Crystal, Space group, Theory, Result
LaMg2Ni9, R-3m, DFT-r2SCAN, CIE 1976 lightness 83; a* coordinate in CIELAB color space -1; yellowness (b*) 3; C*ab 4
La2Ni4CuP3, P-4m2, DFT-r2SCAN, mean imaginary part of the interband dielectric function from 800 to 2500 nm 28
Rh(SO4)F, P-1, DFT-r2SCAN, 44 component of the elastic stiffness tensor in Voigt notation 73.0 GPa; 55 component of the elastic stiffness tensor in Voigt notation 45.6 GPa; 66 component of the elastic stiffness tensor in Voigt notation 30.5 GPa; 14 component of the elastic stiffness tensor in Voigt notation -18.6 GPa; 15 component of the elastic stiffness tensor in Voigt notation 2.6 GPa; 16 component of the elastic stiffness tensor in Voigt notation -11.3 GPa
BaBiNbO6, P-31c, DFT-r2SCAN, mean atoms-in-molecules (AIM) basin volume for Ba 26.4 Å^3; mean atoms-in-molecules (AIM) basin volume for Bi 12.9 Å^3; mean atoms-in-molecules (AIM) basin volume for Nb 9.1 Å^3; mean atoms-in-molecules (AIM) basin volume for O 16.8 Å^3
MgCoRhGe, F-43m, DFT-r2SCAN, Co 3d contribution to N(EF) in states per eV per Co atom 0.28; Rh 4d contribution to N(EF) in states per eV per Rh atom 0.27; Ge 4s contribution to N(EF) in states per eV per Ge atom 0.025; Ge 4p contribution to N(EF) in states per eV per Ge atom 0.20
Zr2FeGe2, P4/mbm, DFT-r2SCAN, magnetic moment 0.00 μB per atom
AgSb3, R-3m, r²SCAN+rVV10, theoretical band gap 0.00 eV
MgAgZn2, P4mm, DFT-r2SCAN, interband contribution to ε2 at 3 eV 7.8; interband contribution to ε2 at 5 eV 1.6
KHf2(AsO4)3, R-3c, DFT-r2SCAN, size of the Hf NMR quadrupolar coupling CQ 246 MHz; highest NQR transition frequency for Hf 52.8 MHz; main component Vzz of the EFG tensor at As 0.62 ×10²¹ V/m²; EFG asymmetry parameter η at the As site 0.86; size of the As NMR quadrupolar coupling CQ 4.69 MHz; highest NQR transition frequency for As 2.62 MHz
Ca2PtP2, C2/m, DFT-r2SCAN, V/N 21.1 Å^3/atom
RbIrPoO6, P312, DFT-r2SCAN, magnetic moment 0.00 μB per atom
Li2ZnSe2, P3m1, r²SCAN+rVV10, VB1–VB2 splitting 0.02 eV
Fr2OsBrClF4, Fmm2, DFT-r2SCAN, Néel transition temperature 3.3 K; molecular-field ordering temperature 5.4 K; Weiss temperature -6.8 K; total magnon bandwidth W_mag 1.5 meV; maximum spin wave speed c_max 1.1 km s⁻¹; smallest spin wave velocity 0.31 km s⁻¹
CsTmS2, P63/mmc, r²SCAN+rVV10, VB1–VB2 splitting 0.00 eV
C8H4ClNO2Te, P21/c, r²SCAN+rVV10, ΔEf -0.06 eV atom⁻¹
Sr2MnTiO5, Ima2, r²SCAN+U, spacing between the uppermost valence band and the next one of like spin 0.05 eV
Na2NpSbTe4, P2/m, r²SCAN+rVV10, electron DOS mass mde 0.44 m₀; Nc at 300 K 7.3e+18 cm⁻³; energy of the next same-spin conduction band above the lowest conduction band 0.00 eV; mh* 1.5 m₀; density of states effective mass of holes 2.3 m₀; effective valence band density of states (300 K) 9e+19 cm⁻³
Ca2AgSi3, Fddd, DFT-r2SCAN, bare conduction-electron plasma energy Ep 1.65 eV; minimum Drude plasma frequency over polarization directions 1.25 eV; position of the lowest plasmon resonance 13.45 eV; solar absorptance at zero transmittance 58 %; T_lum (film thickness 10 nm) 27 %; hyperbolic bandwidth 0.00 eV
CsGd2Ag3Se5, Cmcm, r²SCAN+rVV10, average electron effective mass 0.30 m₀
Y3PtAg2In3, P-62m, DFT-r2SCAN, density of states at the Fermi level with spin-orbit coupling 0.52 per eV per atom
YPt7Bi2P2, I4/mmm, DFT-r2SCAN, density of states at the Fermi level with spin-orbit coupling 0.29 per eV per atom
BaSrBiF2, I4mm, r²SCAN+rVV10, main component Vzz of the EFG tensor at Ba -5.59 ×10²¹ V/m²; EFG asymmetry parameter η at the Ba site 0.00; size of the Ba NMR quadrupolar coupling CQ 31.9 MHz; highest NQR transition frequency for Ba 15.9 MHz; main component Vzz of the EFG tensor at Sr 1.01 ×10²¹ V/m²; EFG asymmetry parameter η at the Sr site 0.00
BaAg, Pnma, DFT-r2SCAN, bulk resistivity times mean free path along the axis where the product is largest 32.7 ×10⁻¹⁶ Ω m²
HfTaV2Ge2, P4mm, DFT-r2SCAN, σ_abs/V for a small spherical nanoparticle in water at λ = 400–700 nm 13 μm²/μm³; σ_abs/V for a small spherical nanoparticle in water at λ = 700–1350 nm 4.7 μm²/μm³